First-principles data

r2SCAN predicts that KCu(CO<sub>3</sub>)F (Pmc2<sub>1</sub>, orthorhombic) has a Δa/a (%) per 1% ΔV/V of 0.21, a percent change in lattice parameter b per 1% change in volume of 0.56 and a percent change in lattice parameter c per 1% change in volume of 0.23.

r2SCAN predicts that NdAl3(BO3)4 (R32) has a Δa/a (%) per 1% ΔV/V of 0.22 and a percent change in lattice parameter c per 1% change in volume of 0.56.

r2SCAN+U predicts that Ba<sub>2</sub>CrNbO<sub>6</sub> (P6<sub>3</sub>/mmc, hexagonal) has a Δa/a (%) per 1% ΔV/V of 0.34 and a percent change in lattice parameter c per 1% change in volume of 0.31.

r2SCAN+rVV10 predicts that Ba2SiS4 (Pnma) has a Δa/a (%) per 1% ΔV/V of 0.17, a percent change in lattice parameter b per 1% change in volume of 0.29 and a percent change in lattice parameter c per 1% change in volume of 0.54.

r2SCAN gives Ti<sub>6</sub>Ge<sub>5</sub> (Ibam, orthorhombic) a Δa/a (%) per 1% ΔV/V of 0.31, a percent change in lattice parameter b per 1% change in volume of 0.29 and a percent change in lattice parameter c per 1% change in volume of 0.40.

r2SCAN gives Pd<sub>8</sub>In<sub>2</sub>Se (P4/mmm, tetragonal) a Δa/a (%) per 1% ΔV/V of 0.34 and a percent change in lattice parameter c per 1% change in volume of 0.33.

r2SCAN+U predicts that barium hexafluoronickelate(IV) (R-3m, rhombohedral) has a Δa/a (%) per 1% ΔV/V of 0.37 and a percent change in lattice parameter c per 1% change in volume of 0.26.

r2SCAN+U predicts that BiNiTeO<sub>6</sub> (P-31c, trigonal) (remark: In frozen waves, with the same functional and other k-points, the mode nearest to the one at 249i cm⁻¹ lies at 207i, so that frequency is doubtful; In frozen waves, with the same functional and other k-points, the mode nearest to the one at 53 cm⁻¹ lies at 64, so that frequency is doubtful) has a Δa/a (%) per 1% ΔV/V of 0.19 and a percent change in lattice parameter c per 1% change in volume of 0.62.